Simulation summary

r²SCAN run on Au9Ti24N16 (Cm) finished: magnetic moment = 0.00 μB/atom
r2SCAN+U+rVV10 run on Ni(NO3)2 (P-1) finished: shear modulus = 18 GPa, Young's modulus = 45 GPa
RPBE run on Ni3GaSi5 (0001) surface (P3m1), slab: large finished: adsorption energy of H by RPBE = -0.04 eV, adsorption energy of CO by RPBE = 0.07 eV, adsorption energy of H less that of CO by RPBE = -0.10 eV
HSE run on Mg3HfBe2B26 (P-1) finished: calculated band gap = 1.18 eV